Calculated properties

## orthorhombic NbSi2Ta2Zr (space group Fmm2)
vdW-DF-cx results
theoretical VBM–CBM gap: 0.00 eV

## Ag4Br2I3Cl3 (space group Cm)
rVV10 results
theoretical VBM–CBM gap: 0.00 eV

## trigonal CaIO6Tl (space group P312), on the lattice of BaTlO6I
DFT-PBEsol results
theoretical VBM–CBM gap: 1.32 eV

## hexagonal PbTe (space group P63/mmc), +1.2% biaxial strain in the (11-20) plane
TM results
theoretical VBM–CBM gap: 0.15 eV
measured: unstrained PbTe (phase not stated): band gap 0.3 eV (298 K, from conductivity slope or optical absorption edge, not stated which)

## rhombohedral S2Te (space group R-3m), -1% biaxial strain in the (0001) plane
DD-PBE0 results
theoretical VBM–CBM gap: 0.77 eV

## trigonal Ga2N2NbZr3 (space group P3m1), on the lattice of Ti3NbGa2N2
DFT-r2SCAN results
theoretical VBM–CBM gap: 0.00 eV

## tetragonal Ir3NiSi2 (space group P-4m2)
SCAN+rVV10 results
theoretical VBM–CBM gap: 0.00 eV

## monoclinic ordered LaAlTe0.5Se1.5 (space group Pm)
TPSSh results
theoretical VBM–CBM gap: 0.61 eV

## orthorhombic SeSn (space group Fmm2)
DFT (LDA) results
theoretical VBM–CBM gap: 0.00 eV
measured: SeSn (Pnma): band gap 0.9 eV (approximate)

## hexagonal Rh6VW (space group P-6m2)
vdW-DF2 results
theoretical VBM–CBM gap: 0.00 eV

## tetragonal GeO2 (space group I-4m2)
HISS results
theoretical VBM–CBM gap: 7.04 eV
measured: GeO2 (rutile, P42/mnm): band gap 4.6 eV

## LuNbSe4 (space group C2/c)
DFT-HSE06 results
theoretical VBM–CBM gap: 0.30 eV

## rhombohedral BeCs4Sb2 (space group R-3m)
BEEF-vdW results
theoretical VBM–CBM gap: 0.89 eV

## cubic CaLi2 (space group Fd-3m), on the lattice of CaAl2
HSE12s results
theoretical VBM–CBM gap: 0.00 eV

## Rh2NiCu4 (space group I4/mmm), on the lattice of Rh2NiZn4
PBEsol+DMFT results
theoretical VBM–CBM gap: 0.00 eV

## trigonal Se6Ti2Zr (space group P-3m1)
rVV10 results
theoretical VBM–CBM gap: 0.00 eV